1. KAs4O6At [No. 191]: r2SCAN+rVV10 K 3p orbital occupancy per atom 6.0, barycentre of the filled part of the K 3p band referenced to the valence band edge Ev -12.82 eV, As 4s orbital occupancy per atom 1.4, barycentre of the filled part of the As 4s band referenced to the valence band edge Ev -8.25 eV, As 4p orbital occupancy per atom 1.8, barycentre of the filled part of the As 4p band referenced to the valence band edge Ev -5.16 eV
2. TiPtCuAu [No. 119]: DFT (r2SCAN) Ti 3d orbital occupancy per atom 2.9, occupied Ti 3d band centre relative to EF -2.78 eV, Pt 5d orbital occupancy per atom 9.0, occupied Pt 5d band centre relative to EF -4.20 eV, Cu 3d orbital occupancy per atom 9.7, occupied Cu 3d band centre relative to EF -3.22 eV
3. Ti4GeSiN2 [No. 187]: DFT (r2SCAN) Si 3p orbital occupancy per atom 2.9, occupied Si 3p band centre relative to EF -3.78 eV, N 2p orbital occupancy per atom 4.1, occupied N 2p band centre relative to EF -5.76 eV
4. ZrNi2Ge2 [P4/nmm]: DFT (r2SCAN) Zr 4d orbital occupancy per atom 3.1, occupied Zr 4d band centre relative to EF -2.49 eV, Ni 3d orbital occupancy per atom 8.9, occupied Ni 3d band centre relative to EF -2.40 eV, Ge 4s orbital occupancy per atom 1.4, occupied Ge 4s band centre relative to EF -9.68 eV
5. Ba2PdBi3 [No. 25]: r2SCAN+rVV10 Ba 5p orbital occupancy per atom 6.0, occupied Ba 5p band centre relative to EF -13.83 eV, Pd 4d orbital occupancy per atom 9.5, occupied Pd 4d band centre relative to EF -2.49 eV, Bi 6s orbital occupancy per atom 1.8, occupied Bi 6s band centre relative to EF -10.62 eV
6. Cs2RbGa9 [No. 119]: DFT (r2SCAN) Cs 5p orbital occupancy per atom 5.9, barycentre of the filled part of the Cs 5p band referenced to the valence band edge Ev -9.93 eV, Rb 4p orbital occupancy per atom 6.0, barycentre of the filled part of the Rb 4p band referenced to the valence band edge Ev -12.85 eV, Ga 4s orbital occupancy per atom 1.1, barycentre of the filled part of the Ga 4s band referenced to the valence band edge Ev -6.12 eV
7. CsTlAgI3 [No. 11]: r2SCAN+rVV10 Cs 5p orbital occupancy per atom 6.0, barycentre of the filled part of the Cs 5p band referenced to the valence band edge Ev -7.84 eV, Tl 6s orbital occupancy per atom 2.0, barycentre of the filled part of the Tl 6s band referenced to the valence band edge Ev -3.92 eV, Tl 6p orbital occupancy per atom 1.0, Ag 4d orbital occupancy per atom 9.9
8. MnFe7(PO4)8 [Pm]: r2SCAN+U Mn 3d orbital occupancy per atom 4.9, barycentre of the filled part of the Mn 3d band referenced to the valence band edge Ev -3.24 eV, Fe 3d orbital occupancy per atom 5.6, barycentre of the filled part of the Fe 3d band referenced to the valence band edge Ev -5.87 eV, P 3p orbital occupancy per atom 1.0, barycentre of the filled part of the P 3p band referenced to the valence band edge Ev -5.28 eV
9. Sc2CoCuC [No. 123]: DFT (r2SCAN) Sc 3d orbital occupancy per atom 1.9, occupied Sc 3d band centre relative to EF -2.27 eV, Co 3d orbital occupancy per atom 7.7, occupied Co 3d band centre relative to EF -2.34 eV, Cu 3d orbital occupancy per atom 9.7, occupied Cu 3d band centre relative to EF -2.96 eV
10. C12H15ClN2OS [No. 2]: r2SCAN+rVV10 C 2p orbital occupancy per atom 2.7, barycentre of the filled part of the C 2p band referenced to the valence band edge Ev -4.91 eV, H 1s orbital occupancy per atom 0.7, barycentre of the filled part of the H 1s band referenced to the valence band edge Ev -5.23 eV, O 2p orbital occupancy per atom 4.3, barycentre of the filled part of the O 2p band referenced to the valence band edge Ev -3.61 eV
11. YNiPtGa [No. 186]: DFT (r2SCAN) Y 4d orbital occupancy per atom 2.0, occupied Y 4d band centre relative to EF -2.72 eV, Ni 3d orbital occupancy per atom 8.9, occupied Ni 3d band centre relative to EF -1.58 eV, Pt 5d orbital occupancy per atom 9.0, occupied Pt 5d band centre relative to EF -3.72 eV
12. Pd8Ga2S [No. 12]: DFT (r2SCAN) S 3p orbital occupancy per atom 4.3, occupied S 3p band centre relative to EF -6.13 eV
13. dihafnium sulfide [No. 194]: DFT (r2SCAN) Hf 5d orbital occupancy per atom 3.0, occupied Hf 5d band centre relative to EF -2.60 eV, S 3p orbital occupancy per atom 4.5, occupied S 3p band centre relative to EF -5.89 eV
14. Tl3Y2CrSe6 [No. 12]: r2SCAN+rVV10 Se 4p orbital occupancy per atom 4.7, barycentre of the filled part of the Se 4p band referenced to the valence band edge Ev -2.88 eV
15. NaZrS2 [No. 166]: DFT (r2SCAN) Zr 4d orbital occupancy per atom 2.9, S 3p orbital occupancy per atom 4.8, occupied S 3p band centre relative to EF -4.53 eV
16. Tl2CeInCl6 [No. 14]: r2SCAN+U Tl 6s orbital occupancy per atom 1.9, barycentre of the filled part of the Tl 6s band referenced to the valence band edge Ev -4.28 eV, Tl 6p orbital occupancy per atom 0.7, Ce 5d orbital occupancy per atom 1.5, Ce 4f orbital occupancy per atom 1.2, barycentre of the filled part of the Ce 4f band referenced to the valence band edge Ev -0.17 eV
17. HgGe2S2 [No. 166]: r2SCAN+rVV10 Hg 5d orbital occupancy per atom 10, barycentre of the filled part of the Hg 5d band referenced to the valence band edge Ev -6.05 eV, Ge 4s orbital occupancy per atom 1.6, barycentre of the filled part of the Ge 4s band referenced to the valence band edge Ev -8.68 eV, Ge 4p orbital occupancy per atom 2.2, S 3p orbital occupancy per atom 4.4
18. Cs2ZrBr5Cl [I4mm]: r2SCAN+rVV10 Cs 5p orbital occupancy per atom 6.0, barycentre of the filled part of the Cs 5p band referenced to the valence band edge Ev -6.50 eV, Zr 4d orbital occupancy per atom 2.5, Br 4p orbital occupancy per atom 5.5, barycentre of the filled part of the Br 4p band referenced to the valence band edge Ev -1.32 eV, Cl 3p orbital occupancy per atom 5.5
19. CaMg2Ga [No. 129]: DFT (r2SCAN) Ga 4s orbital occupancy per atom 1.7, occupied Ga 4s band centre relative to EF -6.15 eV, Ga 4p orbital occupancy per atom 3.6, occupied Ga 4p band centre relative to EF -1.77 eV
20. Y2AsO [No. 166]: DFT (r2SCAN) O 2p orbital occupancy per atom 4.9, occupied O 2p band centre relative to EF -5.69 eV
21. CaBi2B4O10 [No. 2]: DFT (r2SCAN) O 2p orbital occupancy per atom 5.0, barycentre of the filled part of the O 2p band referenced to the valence band edge Ev -3.15 eV
22. AmGeF7 [No. 4]: DFT (r2SCAN) Am 6d orbital occupancy per atom 0.9, barycentre of the filled part of the Am 6d band referenced to the valence band edge Ev -5.54 eV, Am 5f orbital occupancy per atom 6.1, barycentre of the filled part of the Am 5f band referenced to the valence band edge Ev -0.44 eV, Ge 4s orbital occupancy per atom 0.5, barycentre of the filled part of the Ge 4s band referenced to the valence band edge Ev -10.03 eV
23. Ni2RhGe [Fmmm]: DFT (r2SCAN) Ni 3d orbital occupancy per atom 8.8, occupied Ni 3d band centre relative to EF -1.94 eV, Rh 4d orbital occupancy per atom 8.4, occupied Rh 4d band centre relative to EF -3.05 eV, Ge 4s orbital occupancy per atom 1.5, occupied Ge 4s band centre relative to EF -9.72 eV
24. LaNiZn4 [No. 187]: DFT (r2SCAN) La 5d orbital occupancy per atom 3.1, occupied La 5d band centre relative to EF -2.17 eV, La 4f orbital occupancy per atom 0.2, occupied La 4f band centre relative to EF -1.62 eV, Ni 3d orbital occupancy per atom 9.0, occupied Ni 3d band centre relative to EF -1.56 eV